Calculated properties

| Crystal | Symmetry | Case | Functional | Remark | Result | experimental value |
|---|---|---|---|---|---|---|
| rhombohedral TaLi$_7$S$_6$ | R3, #146 | - | PBE | - | computed band gap 1.31 eV | - |
| ScTaO4 | P-4m2 | on the lattice of YTaO4 | PBEsol | - | mean distance to the nearest neighbour 2.030 Å; mean distance from the Sc site to its 4 nearest neighbours 2.075 Å | - |
| AgGeAs | P42/mmc | - | PET-OMAD-S (machine-learned potential) | - | lowest optical phonon at the zone centre (negative if imaginary) -62.25 cm⁻¹ | - |
| rhombohedral TiCs$_4$GeCl$_{12}$ | R$\bar{3}$m, #166 | pressurized to 4 GPa | PBE | - | change in volume -20.57 % | - |
| monoclinic BaSb$_2$ | P2$_1$/m, #11 | +1.5% isotropic strain within the (001) plane | r²SCAN | - | longest distance from Sb to its first shell of neighbours 2.940 Å; strain normal to the (001) plane -1.733 % | - |
| rhombohedral GaP | R$\bar{3}$m, #166 | pressurized to 4 GPa | LDA | - | lattice constant a 3.741 Å; lattice constant c 18.66 Å; density 4.435 g/cm³; mean distance to the nearest neighbour 2.245 Å; shortest distance from Ga to its first shell of neighbours 2.315 Å; longest distance from Ga to its first shell of neighbours 2.381 Å | GaP (F-43m) at ambient pressure: density = 4.13 g/cm³ (theoretical density) |
| Ba2ZrHfO6 | P4/mmm | - | LAK | doubtful: it includes the strain energy of another functional's geometry | formation energy -3.66 eV/atom | - |
| orthorhombic PbGeSe$_4$ | Cmmm, #65 | - | PBE | - | density of states within about 0.2 eV of the Fermi level 0.832 states/eV per atom | - |
| trigonal AgCuB$_2$H$_8$ | P3m1, #156 | - | PBEsol | - | density 3.114 g/cm³; mean distance to the nearest neighbour 1.346 Å; lattice constant a 4.055 Å; lattice constant c 7.533 Å; mean distance from the Cu site to its 7 nearest neighbours 1.990 Å | - |
| ZrTiV4Si12 | P2 | +0.75% shear strain between [100] and [010] | PBE | - | density of states within about 0.4 eV of the Fermi level 0.367 states/eV per atom | - |
| orthorhombic AlAuSc$_2$Ge$_2$ | Pmm2, #25 | - | rSCAN | - | density of states within about 0.2 eV of the Fermi level 0.417 states/eV per atom | - |
| trigonal NiAgCo | P3m1, #156 | -2.25% [0001] uniaxial strain | PBEsol | doubtful | lattice constant a 2.640 Å; lattice constant c 6.233 Å; density 9.953 g/cm³; mean distance to the nearest neighbour 2.458 Å; shortest distance from Ag to its first shell of neighbours 2.640 Å; longest distance from Ag to its first shell of neighbours 2.697 Å | - |